Calculated properties

HISS run on substitutional S on the O site near the interface of amorphous HfO2 on monolayer MoS2, 1.2 Å into the amorphous HfO2 from interface 1, at a site bonded to 3 Hf (remark: one site in one model; a metastable level in HSE06; includes a wider rearrangement of the stack; the same calculation in HSE06 missed its lab check) finished: CTL (+2/+1) referenced to the VBM of single-layer MoS2 = 1.73 eV, CTL (+2/0) referenced to the VBM of single-layer MoS2 = 1.24 eV, CTL (+1/0) referenced to the VBM of single-layer MoS2 = 0.74 eV